Within vdW-DF-cx, NaNbS3 (space group R-3) is found to have a cell volume per atom of 22 A^3/atom.